Calculated properties

## a-InGaO (In:Ga = 2:1), O atom (bonded to 2 In and 1 Ga; 3.07 Å from the defect) at interstitial H (charge -1; as a hydroxyl; nearest metals In at 2.5 Å, Ga at 2.7 Å, In at 2.8 Å, In at 2.8 Å and Ga at 2.9 Å)
LAK on r2SCAN geometries results
remark: such values missed their lab check; a learned potential made the glass; it may ionize in a larger cell; metals trap two of the electrons, and in HSE06 such forms are almost never as stable as charge +1; includes a lasting rearrangement of the glass
C_Q(¹⁷O): 4.59 MHz

## IrAl (Pm-3m), 0.2 at.% excess Al
PBEsol + transition-state theory with r2SCAN vibrations results
remark: the same calculation in r2SCAN missed its lab check on diffusion in compounds; pairs of vacancies form at almost no cost in this crystal; a lower path may exist
Arrhenius activation energy of the Ir net-transport diffusion coefficient (not the tracer one) at 300 °C: 3.34 eV
log₁₀(D / cm² s⁻¹) for net Ir transport at 100 °C (non-tracer): -48.0
log₁₀(D / cm² s⁻¹) for net Ir transport at 300 °C (non-tracer): -32.3
log₁₀(D / cm² s⁻¹) for net Ir transport at 400 °C (non-tracer): -27.9
pre-exponential term D0 of Ir diffusion (net transport, not tracer): 0.001 cm²/s

## the gas-phase oxidative addition IrCp + CH4 → IrH(CH3)Cp
CCSD(T)//ωB97X-D3(BJ) results
remark: the same calculation in ωB97M-V missed its lab check on transition metals' reaction enthalpies; strong spin-orbit coupling is left out
ΔH_rxn at 298 K: -229.4 kJ/mol

## a-InGaZnO (In:Ga:Zn = 1:1:2), O atom (bonded to 1 In and 2 Ga; 2.95 Å from the defect) at an O vacancy with one H 3.4 Å away (charge -1; as H on metal; the missing O was bonded to 1 Ga and 3 Zn; the metals nearest to the vacant site are Zn at 1.5 Å, Ga at 1.6 Å, Zn at 2.8 Å, Zn at 3.3 Å and Zn at 3.4 Å)
LAK on r2SCAN geometries results
remark: such values missed their lab check; a learned potential made the glass; metals trap two of the electrons, and in HSE06 such forms are almost never as stable as charge +1
C_Q(¹⁷O): 5.46 MHz

## wurtzite Al0.75Sc0.25N doped with Hf (6.25% of cation sites), charge-compensated by cation vacancies (2.08% of cation sites), biaxially strained (+2%) (0001) film, single Al32Sc12Hf3N48 SQS, coherent polarization reversal through the layered hexagonal phase
HSE06 on r2SCAN+rVV10 geometries results
calculated band-gap energy (at the transition state): 2.78 eV

## GaN (gallium nitride), P_N–S_N, charge +1, atom: Ga with 2 N at 1.89 Å, 1 P at 2.18 Å and 1 S at 2.25 Å, 2.2 Å from the defect
r2SCAN ΔSCF results
remark: such values missed their lab check, which had only other elements
Ga 2p core-level shift relative to the perfect crystal: 0.56 eV
initial-state term of ΔEB(Ga 2p) (defective minus perfect crystal): 0.91 eV
final-state relaxation contribution to the Ga 2p BE shift from the perfect-lattice value: -0.35 eV

## fluorinated monoclinic HfO2(-111), with 18.3 F per nm², then modified (O replaced by 2 F: 2.3 per nm²), recoil ejection of HfF2 from the surface, HfF2 launched outward along the surface normal with 10.04 eV, all its atoms at one velocity, 5 Hf-F surface bonds, Hf 1.52 Å below the highest atom, 1.31 nm² cell at 0 K, single run, the outgoing fragment being the kicked atoms with any ligands still hanging on, minus any that broke away
r2SCAN molecular dynamics results
remark: may be off, as the trajectory didn't conserve energy well
rise of the departing fragment at a time of 231.67 fs: 3.52 Å
rise of the departing fragment at a time of 292.24 fs: 4.00 Å
rise of the departing fragment at a time of 370.09 fs: 4.50 Å

## Ge, B_Ge–S_Ge, at the measured lattice, charge 0, spin 1/2, about Cs symmetry, nucleus: Ge with 4 Ge at 2.45 Å, 6.12 Å from the atom with the most spin, mean of 2 alike
HSE06 hybrid DFT results
∫(ρ↑ − ρ↓) dV over the atom's Voronoi cell: 0.021 electrons
site-projected net spin of s character (PAW sphere): 0.003 electrons
spin-up minus spin-down p occupation in the atom's PAW sphere: 0.010 electrons